Calculated properties

1. Sc3AsS2 (10-10) surface (space group P-3m1, #164), 12.9-Å-thick slab: PET-MAD-S 1.6 (machine-learned potential) surface energy per unit area 1.38 J m-2
2. SrZnGa (11-20) surface (space group P6_3/mmc, #194), 4.5-Å-thick slab: r²SCAN+SOC workfunction 3.06 eV
3. YbZnPb, (10-10) film, ~8 Å thick: DFT-HSE06 density of states within about 0.2 eV of the Fermi energy 0.503 states/eV per atom
4. monoclinic As2Te3, beryllium incorporated on the arsenic sublattice (Be_As) (6-fold site), 1 out of 12: r²SCAN+rVV10 lattice parameter along the a axis 14.75 angstrom, b lattice parameter 3.940 angstrom, cell length c 10.04 angstrom, mean dopant–neighbour distance over the 6 closest atoms 2.794 angstrom, relative variation of the volume per atom -0.844 %
5. Y2Pt6P (10-11) surface (space group R-3m, #166), 14.0-Å-thick slab: DFT-r2SCAN density of states within about 0.2 eV of the Fermi energy 0.358 states/eV per atom
6. BaPdAs, (11-20) film, about 9 Å thick, with platinum in place of the outermost palladium: DFT-HSE06 workfunction 3.43 eV
7. VMo, (001) film, about 12 Å thick ({100} on the underlying cubic axes): DFT-HSE06 workfunction 3.97 eV
8. HgPbO3 (space group R-3), (11-20) surface, 11.6 Å film: SCAN electron affinity 6.57 eV
9. Ta3WS7Se (space group Cm, #8), antimony incorporated on the sulfur sublattice (Sb_S) (site 2 of 7), 1 out of 21: HSE12s+SOC density of states within about 0.4 eV of the Fermi energy 0.388 states/eV per atom
10. InAl4N5 (space group Imm2), neutral N vacancy (next to 2 Al and 2 In), 50-atom cell, from the pure elements: DFT-r2SCAN defect formation energy 3.42 eV
11. NaNiO6I (11-20) surface (space group P312, #149), 9.9-Å-thick slab: DFT-HSE06 electron affinity 5.99 eV
12. SnSb2Te4 (space group R-3m, #166), platinum incorporated on the antimony sublattice (Pt_Sb), 1 out of 8: DFT-HSE06 calculated E_LUMO − E_HOMO 0.000 eV